DFT results

1. rhombohedral MgPbHfTiO₆ in R3m, no. 160: PBE (remark: doubtful) mean distance from Pb to its 3 nearest neighbours 2.487 Å
2. BaPbSO5 in Cm: PBE mean distance from Pb to its 3 nearest neighbours 2.334 Å
3. monoclinic Ba₃PbS₂O₁₀ in Cm, no. 8: PBE mean distance from Pb to its 3 nearest neighbours 2.315 Å, mean distance from Ba to its 3 nearest neighbours 2.642 Å